Simulation summary

Task: estimate the DFT-PBEsol result for N diffusion along the bcc W Σ3[1$\bar{1}$0](111) STGB (remark: the same calculation in r2SCAN missed its lab check).
Answer: segregation energy relative to the most stable site in bulk W (negative = favourable) -3.18 eV